{"formula": "rhodium neptunium oxide (RhNpO₄)", "sg": "I4₁md", "xc": "r2SCAN+U", "formation energy from the elements [eV/atom]": -2.24}
{"formula": "intermetallic Mg₄Pd", "sg": "I4₁/a", "xc": "DFT-r2SCAN", "formation energy from the elements [eV/atom]": -0.27}
{"formula": "ScMn3Rh4", "sg": "Im-3m", "xc": "DFT-r2SCAN", "formation energy from the elements [eV/atom]": -0.61}
{"formula": "intermetallic ScMg₆Zr", "sg": "P4/mmm", "xc": "DFT-r2SCAN", "formation energy from the elements [eV/atom]": -0.02}
{"formula": "scandium tin selenide (Sc₆SnSe₃)", "sg": "P2₁/m", "xc": "DFT-r2SCAN", "formation energy from the elements [eV/atom]": -1.21}
{"formula": "MnCmO₃", "sg": "Pnma", "xc": "r2SCAN+U", "formation energy from the elements [eV/atom]": -2.89}
{"formula": "cesium vanadium arsenide (Cs₆VAs₄)", "sg": "P6₃mc", "xc": "r2SCAN+rVV10", "formation energy from the elements [eV/atom]": -0.59}
{"formula": "rubidium cerium bismuth telluride (Rb₃Ce₂BiTe₆)", "sg": "C2/m", "xc": "r2SCAN+rVV10", "formation energy from the elements [eV/atom]": -1.35}
{"formula": "potassium lithium lead bromide (K₂LiPbBr₅)", "sg": "Cmc2₁", "xc": "r2SCAN+rVV10", "formation energy from the elements [eV/atom]": -1.62}
{"formula": "ZrTa8Nb2", "sg": "C2/m", "xc": "DFT-r2SCAN", "formation energy from the elements [eV/atom]": 0.05}
{"formula": "scandium niobium boride (Sc₂NbB₆)", "sg": "P6/mmm", "xc": "DFT-r2SCAN", "formation energy from the elements [eV/atom]": -0.96}
{"formula": "intermetallic YNi₃Sn₂", "sg": "P6̄2m", "xc": "DFT-r2SCAN", "formation energy from the elements [eV/atom]": -0.44}